Computed values

Al2Sn2Se3S (Fmm2) by revTPSS (remark: doubtful: it includes the strain energy of another functional's geometry) → heat of formation -0.65 eV per atom
Pd2Ni3Co (P3m1, no. 156) by GGA-PBEsol → N(E) within ~0.2 eV of EF 1.388 states/eV per atom, electron spin polarization in an energy window around EF -65.79 %, arithmetic mean of the Voigt and Reuss shear moduli 89.00 GPa, aggregate Young's modulus Y (VRH) 234.8 GPa, single-crystal elastic constant C11 371.2 GPa, single-crystal elastic constant C12 155.4 GPa
RuHf2Zr (P4mm, no. 99) by GGA-PBEsol (remark: without LO-TO splitting) → highest optical phonon frequency at Γ 202 1/cm
Hg2AuBSe2S2 (Pmn21, no. 31) by GGA-PBEsol → lowest optical phonon frequency at Γ (imaginary shown as negative) 26.87 1/cm
BTe (R-3m, no. 166) by r2SCAN+rVV10 → theoretical minimum direct band gap 2.682 eV
CuAuIn4 (I422, no. 97) by r²SCAN → ρ_calc 9.532 g/cm³, mean distance to the closest neighbouring atom 2.839 angstrom, lattice parameter a 6.801 angstrom, c-axis lattice parameter 5.423 angstrom, ⟨dNN⟩ (In site, 15-fold coordination) 3.296 angstrom
PdV2 (Fd-3m, no. 227) by HSE12+SOC → theoretical Eg 0.00 eV
BaZnIn3 (I-4m2) by HSE (remark: without LO-TO splitting) → highest optical phonon frequency at Γ 153 1/cm
WTaGeSi3 (P4mm, no. 99), ε_biax = -1.6% in the (100) plane by HSE → N(E) within ~0.2 eV of EF 0.192 states/eV per atom, E(ε) − E(0) 8.824 meV per atom, avg. in-plane stress (+ = tension) -6.492 GPa
In3MgBa (I-4m2, no. 119), ε_biax = +0.5% in the (001) plane by r2SCAN-L → average volume per atom 29.8 Å^3/atom
Al3InN3As (R3m, no. 160) by vdW-DF2 → average volume per atom 15.4 Å^3/atom
Rb2Ra2S3 (C2/m) by GGA-PBEsol → K0 21 GPa